DFT results

Crystal  Space group  Functional  Valence-band separation Ev1 − Ev2 [eV]
InMoO4  P-3m1  r2SCAN+U  1.18
MgCdS2  Cm, no. 8  r2SCAN meta-GGA  0.02
Na2CeCu2Se4  C2/m, no. 12  r2SCAN meta-GGA  0.38
antiperovskite lithium oxybromide  Pm-3m, no. 221  r2SCAN meta-GGA  0.00